First-principles data

According to r²SCAN+rVV10, C4Cl4ThY3 (Cm) has a calculated band gap of 0.00 eV.